crystal	symmetry	functional	CBM effective mass [m_0]
BaZnTe2O7	#40	r2SCAN	1.12
MnGe3Te4	#160	r²SCAN+rVV10	0.25
ThTeO5	#71	r2SCAN	0.43
TaNbSe2Cl2	Pmn21	r2SCAN	0.71